Computed values

Co2Ni3Pt6 (space group No. 139) by GGA-PBEsol → modulus of rigidity 109 GPa, elastic modulus (E) 287 GPa
BiKO6PbTe (space group No. 148) by r2SCANh → calculated band gap 3.9 eV
Au2GaSc(001) surface (space group No. 123), slab: large by the study of adsorption in BEEF-vdW (on RPBE's structures) → BEEF-vdW ensemble uncertainty in the H adsorption energy 0.09 eV, BEEF-vdW ensemble uncertainty in the S adsorption energy 0.23 eV, spread of the difference between the H* and S* binding energies across the BEEF-vdW ensemble 0.23 eV
Co2CuInSn2Ta2Ti(110) surface (space group No. 44), non-spin-polarized by r²SCAN → γ_surf 2.1 J/m²
NaCu2AsSe4 (space group I-42m) by r2SCAN+rVV10 → magnetic moment 0.0 μB/atom
Mo3Co2AsN (space group Fd-3m), neutral N vacancy, N-rich by r²SCAN → ΔEf 1.8 eV
Ir2Nb3OSn(331) surface (space group No. 227) by r²SCAN → γ_surf 1.9 J/m²
GePd3Pt3Sb2 (space group No. 189) by r²SCAN → cell volume per atom 17 Å^3/atom
Cl6HfTl2 (space group No. 225) by r2SCAN+rVV10 → density ρ 5.49 g/cc, energy relative to the most stable decomposition products -91 meV atom⁻¹, cohesive energy Ec 3.98 eV per atom; vs experimental value: density 5.25 g/cm³
AgBa2O8P2 (space group No. 12) by r²SCAN → magnetic moment 0.0 μB/atom
Na2O10Sr4(100) surface (space group No. 15) by r²SCAN → γ_surf 0.3 J/m²
tetragonal As2BaNi2 by r²SCAN → modulus of rigidity 29 GPa, elastic modulus (E) 77 GPa
CuIMgS9Zn8 (space group No. 26) by r2SCAN+rVV10 → cell volume per atom 21 Å^3/atom
GdNaO4Ti(001) surface (space group No. 113) by r²SCAN → valence band maximum below the vacuum level 5.2 eV
ordered TaGa0.5Al0.5 (space group No. 99) by r²SCAN → density ρ 11.36 g/cc, energy relative to the most stable decomposition products 322 meV atom⁻¹, cohesive energy Ec 5.62 eV per atom, DOS at the Fermi level 0.33 per eV per atom
CHfSZr (space group No. 164) by r²SCAN → cell volume per atom 15 Å^3/atom